In experiments on Na3Sb (P63/mmc), the ionisation energy is 3.1 eV (film, photoelectric threshold energy, photoemission threshold). PBE gives the (0001) surface of hexagonal Na3Sb in P63/mmc (9.5 Å film) an IP of 2.87 eV.
HSE06 predicts that the rutile-type calcium dibromide (001) surface in P4₂/mnm (6.6 Å thin film) has an IP of 6.94 eV.
PBE+D3(BJ) gives a freestanding sheet of VLuAs₂Cl₂ in Pm (2 layers thick) (remark: doubtful) an IP of 5.43 eV.
r2SCAN gives the zinc-blende magnesium selenide (110) surface (8.4 Å thin film) an IP of 6.52 eV.
rev-vdW-DF2 predicts that a freestanding sheet of 2H-tungsten(IV) telluride (2 layers thick) has an IP of 4.91 eV.
HSE03 predicts that a (11-20) thin film of ordered In₀.₅Al₀.₅P (t_film ≈ 8 Å, surface ∥ parent {110}_cubic, outermost P → As) has an IP of 5.71 eV.
PBE0@PBE gives the yttrium monoaluminate (11-20) surface in R-3c (10.5 Å thin film) an IP of 8.19 eV.
PBEsol predicts that the elemental silicon (111) surface (H-capped slab of thickness 15.7 Å) has an IP of 4.68 eV.
HSE06@PBE gives a (0001) film of Si3N4 (about 7 Å thick) an IP of 6.68 eV.
PBE gives the ordered LiTa₀.₅Nb₀.₅O₃ (010) surface in Amm2 (10.0 Å thin film) an IP of 7.52 eV.
PBE+D3(BJ) gives the (010) surface of Ga2AsP in Cm (17.6 Å film) an IP of 5.04 eV.
LDA predicts that the SnPbSTe (100) surface in Pmmn (8.7 Å thin film) has an IP of 4.48 eV.